Simulation summary

1. B1 magnesium oxide, Hg incorporated on the Mg sublattice, charge +1, spin 1/2, about D4h symmetry, nucleus: Mg with 6 O at 2.05 to 2.10 Å, 4.26 Å from the atom with the most spin, mean of 4 alike: DD-PBE0 on HSE06 geometries (remark: the isotropic part lacks core polarization) ²⁵Mg isotropic hyperfine coupling constant -0.79 MHz, ²⁵Mg axial hyperfine parameter b (A∥ = a + 2b) -0.47 MHz
2. alpha-alumina, defect pair of Mg incorporated on the Al sublattice and N incorporated on the O sublattice, charge 0, spin 1, about C1 symmetry, nucleus: Mg with 5 O at 1.90 to 2.13 Å and 1 N at 2.30 Å, part of the defect, 2.3 Å from the atom with the most spin: r²SCAN on HSE06 geometries (remark: the isotropic part lacks core polarization) ²⁵Mg isotropic hyperfine coupling constant 0.83 MHz, ²⁵Mg axial hyperfine parameter b (A∥ = a + 2b) -0.57 MHz
3. BN (boron nitride) (F4̄3m), defect pair of C incorporated on the B sublattice and Mg incorporated on the B sublattice, charge -1, spin 1/2, about C1 symmetry, nucleus: Mg with 4 N at 1.82 to 1.84 Å, part of the defect, 2.61 Å from the atom with the most spin: r²SCAN on HSE06 geometries (remark: this charge is never the stable one; the isotropic part lacks core polarization) ²⁵Mg isotropic hyperfine coupling constant -1.27 MHz, ²⁵Mg axial hyperfine parameter b (A∥ = a + 2b) -0.33 MHz
4. 4H-silicon carbide, defect pair of Be incorporated on the Si sublattice and Mg incorporated on the Si sublattice, 4H polytype, charge -1, spin 1/2, on the hexagonal site of Si and the hexagonal site of Si, about C1 symmetry, nucleus: Mg with 4 C at 2.06 to 2.19 Å, part of the defect, 2.17 Å from the atom with the most spin: DD-PBE0 on HSE06 geometries (remark: may be spin-contaminated; the isotropic part lacks core polarization) ²⁵Mg isotropic hyperfine coupling constant 6.65 MHz, ²⁵Mg axial hyperfine parameter b (A∥ = a + 2b) 2.21 MHz
5. wurtzite AlN (P63mc), Be on Al's site next to Mg on Al's site, charge -1, spin 1/2, about Cs symmetry, nucleus: Mg with 4 N at 1.98 to 2.20 Å, part of the defect, 2.2 Å from the atom with the most spin: r²SCAN on HSE06 geometries (remark: the isotropic part lacks core polarization) ²⁵Mg isotropic hyperfine coupling constant 4.00 MHz, ²⁵Mg axial hyperfine parameter b (A∥ = a + 2b) -2.10 MHz